Q: What does PBEsol give for a Se atom occupying a Te lattice site (Se_Te) in SbSc5Te4 [I4/m] (1 in 12)?
A: The substitution energy is -1.04 eV.

Task: estimate the HSE06 result for a N atom occupying an O lattice site (N_O) (2-fold site) in YC3O6H3 [R3m] (1 in 12).
Answer: substitution energy 4.30 eV

Task: estimate the r2SCAN+rVV10 result for a Zn atom occupying a Cd lattice site (Zn_Cd) in a sheet of cadmium bromide (1 in 12).
Answer: substitution energy 0.30 eV

Q: What does r2SCAN+SOC give for a P atom occupying a N lattice site (P_N) (3-fold site) in BaHf3N4 [P63/mmc] (1 in 24) (remark: doubtful: it includes the strain energy of another functional's geometry)?
A: The substitution energy is 2.19 eV.

Task: estimate the rev-vdW-DF2 result for a N atom occupying an O lattice site (N_O) (site 4 of 4) in C2HO2 [P21/m] (1 in 16).
Answer: substitution energy 3.73 eV

Q: What does PBEsol give for F substituting for O (next to 1 Cu and 1 Mo) in CuMoO4-III [P-1] (1 in 16) (remark: not the ground state)?
A: The substitution energy is -1.32 eV.

Q: What does HSE06 give for a S atom occupying an O lattice site (S_O) (next to 2 Si) in K2NiF4-type dicalcium silicate (1 in 20)?
A: The substitution energy is 6.34 eV.

Task: estimate the MACE-MPA-0 (machine-learned potential) result for a Mg atom occupying a Mo lattice site (Mg_Mo) (site 1 of 2) in molybdenum mononitride [P31c] (1 in 24).
Answer: substitution energy -0.43 eV

Task: estimate the PET-OMat-S (machine-learned potential) result for an In atom occupying a Sn lattice site (In_Sn) (site 3 of 3) in BiSe6Sn5 [C2/m] (1 in 20).
Answer: substitution energy -0.46 eV

Task: estimate the LDA result for a Ga atom occupying a Si lattice site (Ga_Si) (site 1 of 9) in Ge6Si9Sn [Pm] (1 in 18).
Answer: substitution energy 0.19 eV

Task: estimate the LDA result for Ca substituting for Ba in BaMnAl3 [Pm-3m] (1 in 8) (remark: doubtful: it includes the strain energy of another functional's geometry).
Answer: substitution energy 0.08 eV

Q: What does r2SCAN+D3(BJ) give for B substituting for C (next to 3 Ti and 3 V) in Ti5V3C2N2 [Cm] (1 in 4)?
A: The substitution energy is 1.08 eV.

Task: estimate the LDA result for Sb substituting for Te (next to 4 Cd) in PbCd3Se2Te2 [Cm] (1 in 8) (remark: doubtful: it includes the strain energy of another functional's geometry).
Answer: substitution energy 1.20 eV

Task: estimate the AM05 result for an In atom occupying a Ge lattice site (In_Ge) in GeSi11 [R3] (1 in 4) (remark: doubtful: it includes the strain energy of another functional's geometry).
Answer: substitution energy 1.16 eV

Q: What does r2SCAN+D3(BJ) give for an In atom occupying an Al lattice site (In_Al) in AlF6LiRb2 [P-3m1] (1 in 6)?
A: The substitution energy is 4.98 eV.

Task: estimate the SevenNet-0 (machine-learned potential) result for a Sb atom occupying a Zr lattice site (Sb_Zr) in cubic zirconium nitride (1 in 16).
Answer: substitution energy 6.06 eV

Task: estimate the r2SCAN+SOC result for a Cd atom occupying an Ag lattice site (Cd_Ag) in AgIr3Sn4Sr2 [P-4m2] (1 in 4) (remark: doubtful: it includes the strain energy of another functional's geometry).
Answer: substitution energy 0.19 eV

Q: What does HSE06 give for Ti substituting for Zr (site 3 of 3) in HfZr3C2N2 [Pmm2] (1 in 12)?
A: The substitution energy is 0.40 eV.

Q: What does PBEsol give for a Pt atom occupying a Ta lattice site (Pt_Ta) in M-type lutetium tantalate (1 in 4)?
A: The substitution energy is 9.99 eV.

Task: estimate the r2SCAN result for a C atom occupying a N lattice site (C_N) (next to 4 Sc and 2 Zr) in N4Sc3Zr [Cmmm] (1 in 16).
Answer: substitution energy 2.42 eV

Task: estimate the PET-OMat-S+D3(BJ) (machine-learned potential) result for a Ge atom occupying a P lattice site (Ge_P) in AuPSe4 [P-1] (1 in 6).
Answer: substitution energy -0.16 eV

Q: What does PBEsol give for a Cu atom occupying a Cr lattice site (Cu_Cr) in BaCrS2 [P4/nmm] (1 in 8)?
A: The substitution energy is -0.10 eV.

Task: estimate the r2SCAN+D3(BJ) result for a Br atom occupying a Se lattice site (Br_Se) (6-fold site) in Bi3Se4 [R-3m] (1 in 16).
Answer: substitution energy 0.34 eV

Task: estimate the PBEsol result for a W atom occupying an As lattice site (W_As) in AsCu3S2Se2 [Fmm2] (1 in 4).
Answer: substitution energy -0.31 eV